Q: What does MACE-MPA-0 (machine-learned potential) give for LaCePt8In2 (P-4m2, No. 115)?
A: The excess enthalpy over a mechanical mixture of F-43m CePt4In and F-43m LaPt4In is 1.314 meV atom⁻¹.

Task: estimate the HSE06 result for La3CePt16In4 (P-43m, No. 215) (remark: doubtful: it includes the strain energy of another functional's geometry).
Answer: excess enthalpy over a mechanical mixture of F-43m CePt4In and F-43m LaPt4In 2.100 meV atom⁻¹